compound & symmetry & method & computed E$_g$ [eV] \\
\hline
TaRhCu$_4$ & F$\bar{4}$3m & HSE06 & 0.00 \\